Computed values

Calculations on monoclinic BaAs2H8 (C2/m) with r2SCAN+D3(BJ) yield a mean atomic volume of 15 A^3/atom.
Calculations on monoclinic Na2VS2F (C2/m) ([010], [100] shear strain component = +1.12%) with optPBE-vdW yield an electronic DOS in a window of about ±0.4 eV centered on the Fermi energy of 0.433 states/eV per atom and a max. atomic spin moment m_s of 1.519 μ_B.
With PBEsol, we obtain for monoclinic NiWO4 (P2/c) (at a pressure of 8 GPa) a magnetization M of 0.3 μB/atom.
Calculations on AgCuS (Cmcm) with PBEsol yield an E_form of -0.1 eV per atom.
With EAM (force field), we obtain for tetragonal Ti2TaAl (P4/mmm) (remark: doubtful: it relaxed to a cell whose proportions differ from the given one's by over 8%) a mean atomic volume of 18 A^3/atom.
With WC, we obtain for Heusler TiCo2Sn (Fm-3m) a magnetization M of 0.5 μB/atom. When TiCo2Sn (Fm-3m) is measured, the saturation moment per atom is 0.49 μB (full Heusler).
Calculations on triclinic NiCO5 (P1) (collinear uudd ordering) with r2SCAN+rVV10 yield a max. atomic spin moment m_s of 1.482 μ_B and an energy relative to the FM-initialized state of 0.204 meV per Ni atom.
Calculations on cubic Rh7Au (Fm-3m) with HSE12s yield an electronic DOS in a window of about ±0.2 eV centered on the Fermi energy of 1.035 states/eV per atom, a Voigt–Reuss–Hill shear modulus of 118.3 GPa, a Young's modulus (Voigt–Reuss–Hill average) of 309.5 GPa, an elastic stiffness c11 of 404.2 GPa, an elastic stiffness c12 of 199.9 GPa and an elastic stiffness c44 of 130.6 GPa.